Simulation summary

TaNb₂Se₆H₃ (space group #8)
functional: r2SCAN+D3(BJ)
remark: doubtful
electron band mass: 0.60 mₑ

Be₃ZnS₃Te (space group #160)
functional: PBEsol+U
electron band mass: 0.34 mₑ

LiGeNO (space group #160)
functional: GGA-PBEsol
electron band mass: 0.28 mₑ

FrRb3Br4 (space group Cmmm)
functional: r2SCAN+D3(BJ)+SOC
electron band mass: 0.37 mₑ

ordered RbNa₀.₅Li₀.₅Se (space group #115)
functional: GGA-PBEsol
electron band mass: 0.24 mₑ

BeZnS₂ (space group #156)
functional: WC
electron band mass: 0.46 mₑ

Li₃Zr₃PdPt₂Ga₃ (space group #44)
functional: BLYP
remark: doubtful
electron band mass: 1.46 mₑ

LuCuOS (space group #166)
functional: GGA-PBEsol
electron band mass: 0.29 mₑ

HfRuTe (space group F-43m)
functional: TASK
electron band mass: 0.17 mₑ

Ra2ZnF6 (space group P-3m1)
functional: GGA-PBEsol
electron band mass: 0.38 mₑ

SnPbSe₄O₁₂ (space group #2)
functional: GGA-PBEsol
electron band mass: 1.17 mₑ

Gd₃Sc₃TeO₁₂ (space group #146)
functional: PBEsol+U
electron band mass: 0.93 mₑ